First-principles data

Al3GaInSb5 (010) (space group Cm), film 8.8 angstroms in thickness by BEEF-vdW => calculated E_g^dir 0.872 eV